Computed values

PET-OMAD-S (machine-learned potential) gives HfTi₂W₃N₆ [P3m1, no. 156] ((0001) plane strained biaxially by +2%, remaining dimensions unchanged) a strain energy Es of 16.03 meV/atom and a ⟨σ∥⟩ (tension positive) of 12.17 GPa.
GW (G0W0@PBE) gives Sc₂InN₃ [P-3m1, no. 164] (+1% axial strain in the [0001] direction) a theoretical electronic band gap of 1.97 eV.
revPBE+D3(BJ) gives Mg2SnGeO6 [R3] a c13 of 70.10 GPa, a c33 of 244.4 GPa, a c44 of 75.91 GPa, a Hill-averaged Poisson ratio of 0.256, a longitudinal sound velocity vl (polycrystalline) of 7.195 km s⁻¹ and a polycrystalline transverse sound velocity of 4.120 km s⁻¹.
PBE+U predicts that Sr₂MnP₂O₈ [C2/m, no. 12] has a lattice constant a of 11.77 angstrom, a unit-cell edge length b of 5.287 angstrom, a cell length c of 6.607 angstrom and a conventional unit-cell parameter β of 106.0 deg.
PBE predicts that ordered Mg₀.₆Zn₀.₄O [C2/m, no. 12] (+1.6% (001) biaxial strain) has a strain energy Es of 4.007 meV/atom and a ⟨σ∥⟩ (tension positive) of 4.171 GPa.
PBE predicts that ordered CuAl₀.₅Ga₀.₅O₂ [P-3m1, no. 164] (-1% (0001) biaxial strain) has a mean atomic volume of 10.6 Å³ per atom.
PBE gives Ta₂Ti₂CN₃ [Pmm2, no. 25] a D_calc of 10.24 g cm⁻³, an avg. NN distance rNN of 2.150 angstrom, a lattice constant a of 3.080 angstrom, a unit-cell edge length b of 4.360 angstrom, a cell length c of 6.175 angstrom and an average distance from the Ta site to its 6 nearest neighbors of 2.197 angstrom.
HSE06 gives sodium peroxide [P4₂/mmc, no. 131] a theoretical electronic band gap of 0.00 eV.